Calculated properties

| Compound | System | Method | Remark | Result |
|---|---|---|---|---|
| bare (110) face of molybdenum | bis(cyclopentadienyl)dihydridomolybdenum adsorbed, 1.12 nm² periodic slab, gas held at 10 Pa | transition-state theory on rev-vdW-DF2//r2SCAN+rVV10 | this method missed its lab check on desorption; the adsorbed molecule has a nearly broken bond | log10(θ) at adsorption-desorption equilibrium for the intact molecule, 250 °C, reactions ignored 0.0 |
| bare (111) face of copper | pentakis(dimethylamido)tantalum adsorbed on a full inhibitor layer of acetylacetone (enol) (bound by Hacac → C5H7O2* + ½ H2; 2.7 per nm²), 1.48 nm² periodic slab, gas held at 10 Pa | transition-state theory on r2SCAN+rVV10 | not checked against measurements; with estimated vibrations | log10(θ) at adsorption-desorption equilibrium for the intact molecule, 250 °C, reactions ignored -10.1 |
| bare (0001) face of cobalt | bis(cyclopentadienyl)cobalt adsorbed on a full inhibitor layer of acetylacetone (enol) (bound by Hacac → C5H7O2* + ½ H2; 2.7 per nm²), less one molecule per cell,, 1.47 nm² periodic slab, gas held at 10 Pa | transition-state theory on r2SCAN+rVV10 | not checked against measurements; with estimated vibrations | log10(θ) at adsorption-desorption equilibrium for the intact molecule, 250 °C, reactions ignored -4.1 |
| bare TiN(100) | butylsilane adsorbed, 1.16 nm² cell, gas at 10 Pa | transition-state theory on rev-vdW-DF2//r2SCAN+rVV10 | not checked against measurements | log10(θ) at adsorption-desorption equilibrium for the intact molecule, 250 °C, reactions ignored -6.8 |
| methylated amorphous SiO2 (a model of SiOCH), with 2.8 Si-CH3 and 1.4 OH per nm² | bis(ethylcyclopentadienyl)ruthenium adsorbed on a full inhibitor layer of pivalic acid (bound by tBuCOOH + OH* → C5H9O2* + H2O; 0.7 per nm²), 1.45 nm² cell, gas at 10 Pa | transition-state theory on optB88-vdW//r2SCAN+rVV10 | not checked against measurements; one patch of a glass that a learned potential made; the slab may have a lower form; with estimated vibrations | log10(θ) at adsorption-desorption equilibrium for the intact molecule, 250 °C, reactions ignored -5.6 |
| amorphous Al2O3 with 7.2 OH per nm² | MoO2Cl2 adsorbed on a full inhibitor layer of CF3COOH (bound by CF3COOH + OH* → C2O2F3* + H2O; 3.6 per nm²), less one molecule per cell,, 1.11 nm² cell, gas at 10 Pa | transition-state theory on ωB97M-V//r2SCAN+rVV10 | not checked against measurements; one patch of a glass that a learned potential made; the slab has a lower form; with estimated vibrations | log10(θ) at adsorption-desorption equilibrium for the intact molecule, 400 °C, reactions ignored -6.0 |
| bare a-HfO2 | (dimethylamino)trimethylsilane adsorbed, 1.19 nm² periodic slab, gas held at 10 Pa | transition-state theory on optB88-vdW//r2SCAN+rVV10 | not checked against measurements; one patch of a glass that a learned potential made | log10(θ) at adsorption-desorption equilibrium for the intact molecule, 250 °C, reactions ignored 0.0 |
| bare (110) face of tungsten | (diisopropylamino)silane adsorbed on a full inhibitor layer of (dimethylamino)trimethylsilane (bound by SiMe3(NMe2) → SiC5H14N* + ½ H2; 2.0 per nm²), 1.48 nm² periodic slab, gas held at 10 Pa | transition-state theory on r2SCAN+rVV10 | not checked against measurements; the inhibitors move aside, over an unknown barrier; with estimated vibrations | log10(θ) at adsorption-desorption equilibrium for the intact molecule, 250 °C, reactions ignored -2.1 |
| bare (111) face of platinum | H2 adsorbed, 1.07 nm² periodic slab, gas held at 10 Pa | transition-state theory on r2SCAN+rVV10 | its electronic state is in doubt | log10(θ) at adsorption-desorption equilibrium for the intact molecule, 250 °C, reactions ignored -5.9 |
| bare (0001) face of ruthenium | trichloro(cyclopentadienyl)hafnium adsorbed on a full inhibitor layer of acetic acid (bound by AcOH → C2H3O2* + ½ H2; 7.6 per nm²), less one molecule per cell,, 1.57 nm² periodic slab, gas held at 10 Pa | transition-state theory on r2SCAN+rVV10 | not checked against measurements; with estimated vibrations | log10(θ) at adsorption-desorption equilibrium for the intact molecule, 250 °C, reactions ignored -10.5 |
| (2×1)-reconstructed Si(100) with each dimer capped by one OH and one H (OH groups all on the same side of the row) | bis(ethylcyclopentadienyl)ruthenium adsorbed on a full inhibitor layer of (dimethylamino)trimethylsilane (bound by SiMe3(NMe2) + H* → SiC3H9* + C2H7N; 3.4 per nm²), 1.18 nm² periodic slab, gas held at 10 Pa | transition-state theory on rev-vdW-DF2//r2SCAN+rVV10 | not checked against measurements; crowded by its periodic images; with estimated vibrations | log10(θ) at adsorption-desorption equilibrium for the intact molecule, 250 °C, reactions ignored -9.4 |
| a-Si3N4 with 4.3 NH2/nm² and 4.3 NH/nm² | MoO2Cl2 adsorbed on a full inhibitor layer of 1,2,4-triazole (bound by triazole + NH2* → C2H2N3* + NH3; 3.4 per nm²), 1.16 nm² periodic slab, gas held at 10 Pa | transition-state theory on rev-vdW-DF2//r2SCAN+rVV10 | not checked against measurements; one patch of a glass that a learned potential made; the slab has a lower form; with estimated vibrations | log10(θ) at adsorption-desorption equilibrium for the intact molecule, 400 °C, reactions ignored -5.5 |
| amorphous Ta2O5 with 4.7 OH/nm² | bis(ethylcyclopentadienyl)ruthenium adsorbed on a full inhibitor layer of trimethoxy(propyl)silane (bound by Si(nPr)(OMe)3 + H* → SiC5H13O2* + CH4O; 1.6 per nm²), less one molecule per cell,, 1.27 nm² periodic slab, gas held at 10 Pa | transition-state theory on HSE06-D3(BJ)//r2SCAN+rVV10 | not checked against measurements; one patch of a glass that a learned potential made; the slab has a lower form; with estimated vibrations | log10(θ) at adsorption-desorption equilibrium for the intact molecule, 250 °C, reactions ignored -2.8 |
| hydroxylated monoclinic ZrO2(-111), with 4.5 bridging OH per nm² | tricarbonyl(trimethylenemethane)ruthenium adsorbed on a full inhibitor layer of trimethoxy(propyl)silane (bound by Si(nPr)(OMe)3 + H* → SiC5H13O2* + CH4O; 2.3 per nm²), less one molecule per cell,, 1.33 nm² cell, gas at 10 Pa | transition-state theory on ωB97M-V//r2SCAN+rVV10 | not checked against measurements; with estimated vibrations | log10(θ) at adsorption-desorption equilibrium for the intact molecule, 250 °C, reactions ignored -1.5 |
| amorphous TiO2 with 4.1 OH per nm² | MoO2Cl2 adsorbed, 1.46 nm² cell, gas at 10 Pa | transition-state theory on HSE06-D3(BJ)//r2SCAN+rVV10 | not checked against measurements; one patch of a glass that a learned potential made | log10(θ) at adsorption-desorption equilibrium for the intact molecule, 250 °C, reactions ignored -1.7 |